Calculations on ScTi2GaN in P4/mmm, no. 123 with DFT (r2SCAN) yield a states at the Fermi level of 0.65 per eV per atom.